Simulation summary

Crystal, Case, Functional, Remark, Gibbs energy of reaction at 25 °C [kJ/mol]
SiH2F(SiH3) + NH2OH reaction yielding SiH2F(ONH2) + SiH4 in water, "1 mol dm⁻³ in pure water, undissociated forms, no explicit solvent", LC-ωPBE-D3(BJ)/SMD//B3LYP-D4, checked against only a few measurements, -91.5